First-principles data

orthorhombic Ge2ZrNbO6 (Pmm2, #25); PBEsol; electronic DOS in a window of about ±0.2 eV centered on the Fermi energy: 0.223 states/eV per atom